Calculations on MgLa2ZrO6 (R3) with SevenNet-l3i5 (machine-learned potential) yield a lowest optical phonon at the zone centre (negative if imaginary) of 93.06 cm⁻¹.
Calculations on alpha-Ti (uniaxial strain ∥ [11-20]: +0.5%) with MACE-MPA-0 (machine-learned potential) yield a lowest optical phonon at the zone centre (negative if imaginary) of 109.8 cm⁻¹.
Calculations on Ti2Sn (P63/mmc) (-1.5% biaxial strain in the (0001) plane) with HSE06 yield a lowest optical phonon at the zone centre (negative if imaginary) of 92.17 cm⁻¹.
With PBEsol, we obtain for ordered MgSe0.5Te0.5 (R-3m) a lowest optical phonon at the zone centre (negative if imaginary) of 77.59 cm⁻¹.
With PET-OMat-S (machine-learned potential), we obtain for Ni3PtAl4 (Pmmm) a lowest optical phonon at the zone centre (negative if imaginary) of 53.70 cm⁻¹.
With r2SCAN+D3(BJ), we obtain for CdAl2O4 (Pnma) a lowest optical phonon at the zone centre (negative if imaginary) of 80.58 cm⁻¹, a mean electronic relative permittivity of 3.702 and a long-wavelength refractive index (mean over directions) of 1.924.
Calculations on Pb6CdSTe6 (R3m) with MACE-MPA-0 (machine-learned potential) yield a lowest optical phonon at the zone centre (negative if imaginary) of 15.88 cm⁻¹.
Calculations on V2Ru (P4/mmm) with GAM yield a lowest optical phonon at the zone centre (negative if imaginary) of 116.1 cm⁻¹.